Calculated properties

rhombohedral HfMoO$_{6}$V$_{2}$ (#146), Ta-on-vanadium substitution (site 1 of 2), sublattice concentration 1/8
functional: r2SCAN-L
remark: doubtful
substitutional energy: -2.94 eV

orthorhombic Al$_{6}$Fe (#63), Sn-on-Al substitution (site 1 of 3), sublattice concentration 1/24
functional: LDA
remark: doubtful: it includes the strain energy of another functional's geometry
substitutional energy: 0.98 eV

Hf3ZrN2 (C2/m), F substituting for N (next to 4 Hf and 2 Zr), 1 in 12
functional: r²SCAN
substitutional energy: 0.20 eV

In3AlP2As2 (Amm2), Sn substituting for In (site 2 of 2), 1 in 12
functional: rev-vdW-DF2
remark: doubtful: it includes the strain energy of another functional's geometry
substitutional energy: 0.83 eV

KZrSe2F (P21/m), I_Se (5-fold site), 1 of 16 replaced
functional: r²SCAN
substitutional energy: 0.41 eV

ZrSiO4 (I41/amd), Ag substituting for Si, 1 in 6
functional: PBEsol
substitutional energy: 12.00 eV

orthorhombic Bi$_{2}$K$_{4}$Zn (#20), Te-on-Bi substitution, sublattice concentration 1/8
functional: WC
remark: doubtful: it includes the strain energy of another functional's geometry
substitutional energy: -0.62 eV

zinc-blende HgS, P-on-S substitution, sublattice concentration 1/16
functional: r²SCAN
substitutional energy: 1.37 eV

UAs (Pm-3m), Sn substituting for As, 1 in 16
functional: r²SCAN
remark: doubtful: it includes the strain energy of another functional's geometry
substitutional energy: 2.27 eV

L12 Ni$_{3}$Pt (#221), Bi-on-Ni substitution, sublattice concentration 1/24
functional: PET-OMat-S (machine-learned potential)
substitutional energy: 1.32 eV

monoclinic AlCa$_{6}$Mg$_{5}$ (#12), Mn-on-Mg substitution (site 1 of 3), sublattice concentration 1/10
functional: HSE06
remark: doubtful: it includes the strain energy of another functional's geometry
substitutional energy: 0.68 eV

cubic double perovskite AlO$_{6}$Sr$_{2}$Ta, Pd-on-Al substitution, sublattice concentration 1/4
functional: r²SCAN
substitutional energy: 8.48 eV